DFT results

r2SCAN+rVV10 predicts that Nb3Se3S in P63/m, no. 176 has a ρ_calc of 6.28 g/cc, an E_hull (compound itself excluded from the hull) of -16 meV per atom, a cohesive energy of 5.59 eV atom⁻¹ and a D(EF) of 0.43 per eV per atom.

r2SCANh gives Al16Cu16PoSe16S15 in C2, no. 5 a ρ_calc of 4.36 g/cc and an E_hull (compound itself excluded from the hull) of 17 meV per atom.

DFT-r2SCAN predicts that the (10-14) face of Zn2Y3Li in P-3m1, no. 164 has a work function φ of 3.50 eV.

DFT-r2SCAN gives Nd2O4 in C2/m, no. 12 a formation enthalpy of -3.09 eV atom⁻¹.